Computed values

r2SCAN-D4//ωB97X-D3(BJ) gives the gas-phase abstraction Cu(acac)2 + H → Cu(CH3C(O)CHC(CH2)O)(acac) + H2 (acac: acetylacetonate) (remark: the same calculation in ωB97M-V missed its lab check on transition metals' reaction enthalpies) a molar reaction enthalpy ΔrH at T = 298 K of -56.4 kJ/mol.